Calculated properties

Compound & Case & Method & Remark & Result \\
\hline
AlN & aluminum vacancy, charge -1, spin 1, about Cs symmetry, nucleus: Al with 4 N at 1.87 to 1.93 Å, 1.87 Å from the atom with the most spin, mean of 2 alike & HSE06 & - & ²⁷Al nuclear quadrupole coupling constant (NQCC) 6.29 MHz; EFG asymmetry parameter η 0.10; site spin magnetisation (Voronoi-cell integration) -0.003 electrons; N$_{s}$↑ − N$_{s}$↓ in the atom's PAW sphere -0.003 electrons; atomic p spin population ρ$_{p}$ (PAW sphere) -0.005 electrons; d-orbital spin population in the atom's PAW sphere 0.003 electrons \\
a-In–Ga–Zn–O with cation ratio In:Ga:Zn = 3:1:1 & O atom (bonded to 3 In and 1 Ga at 1.87 to 2.22 Å), defect-free, quenched sample 3 & HSE06 on r2SCAN geometries & such values missed their lab check; a learned potential made the glass; the sign means little, as η is near 1 & ¹⁷O C_Q -2.38 MHz \\
bare α-Al2O3(0001) & surface O atom (bonded to 2 Al, and to W of the adsorbate; 0.6 Å above the adsorbate-free surface's top heavy atom) beside intact adsorbed WF6, coverage 0.73 per nm² & PBEsol ΔSCF on r2SCAN+rVV10 geometries & its lab check passed, but had no case like this; partly dissociated, with a bond stretched by over 18%; at best metastable, as a reacted form is lower; a bond of the surface opens; less sure, as electrons probably drifted into a level that the hole pulls down & O 1s BE (vs. E$_{vac}$ of the adsorbate-free surface, one-point calibration to experiment) 537.23 eV; O 1s binding energy shift relative to the substrate peak 1.77 eV \\
gas-phase reaction CF4 → CF3 + F & - & rev-vdW-DF2//PBE0-D3(BJ) & - & heat of reaction, ΔH, at 298 K 546.4 kJ/mol \\
self-trapped-hole peroxide state (q = +2) in a-In-Ga-Zn-O with In:Ga:Zn = 5:1:3 & mean over sites at the top of the valence band, Fermi level at the conduction band minimum, against the perfect film & DD-PBE0 & a learned potential made the glass; not checked against measurements, and a related check on crystals missed & E$_{form}$, charge state +2 3.17 eV \\
clean Mo(110) surface & reaction ZnEt2 → C4H9Zn* + H* (by C-H scission; ZnEt2 = diethylzinc) at a full inhibitor layer of aniline (bound by aniline → C6H6N* + ½ H2; 2.6 per nm²), 1.54 nm² cell, gas at 10 Pa & transition-state theory on optB88-vdW//r2SCAN+rVV10 & not checked against measurements; its electronic state is in doubt; the inhibitors move aside, over an unknown barrier; with estimated vibrations & log10 of the first-order rate constant for reaction of the adsorbed species, in s⁻¹, at 250 °C -8.1 \\
a-InZnO (In:Zn = 1:1) & O atom (bonded to 4 Zn at 1.89 to 2.00 Å), defect-free, quenched sample 1 & LAK on r2SCAN geometries & such values missed their lab check; a learned potential made the glass & ¹⁷O C_Q 0.87 MHz \\
product complex of the gas-phase protolysis Ti(N(CH3)2)3Cp + HCl → Ti(N(CH3)2)2CpCl + HN(CH3)2 & singlet & PW6B95-D3(BJ)//ωB97X-D3(BJ) & not checked against measurements & relative enthalpy ΔH at 298 K (isolated reactants taken as zero) -101.1 kJ/mol \\